crystal & case & method & remark & O 1s BE shift vs. mean O BE of the defect-free film [eV] \\
\hline
amorphous Ga-Zn oxide (Ga:Zn = 2:1) & O atom (neighbours Ga at 1.81 Å (which has 4 O), Ga at 1.91 Å (5 O), Zn at 1.93 Å (4 O); 3.1 Å from the defect) at interstitial H (charge -1; as H on metal; nearest metals Ga at 1.6 Å, Zn at 1.8 Å, Zn at 3.0 Å, Ga at 3.4 Å and Ga at 3.4 Å) & HSE06 ΔSCF on r²SCAN geometries & not checked against measurements; a learned potential made the glass; usually not the lowest form at this charge; without the cell's charged background, about 0.2 eV higher per unit of positive charge & -0.40 \\